Ti2P (titanium phosphide) in P-62m; rev-vdW-DF2; shortest P-Ti distance: 2.422 Å; shortest Ti-Ti distance: 2.828 Å
Ti5P3 (titanium phosphide) in Pnma; rev-vdW-DF2; shortest P-Ti distance: 2.380 Å; shortest Ti-Ti distance: 2.732 Å
titanium phosphide in P63/mmc; rev-vdW-DF2; shortest P-Ti distance: 2.429 Å; shortest Ti-Ti distance: 3.121 Å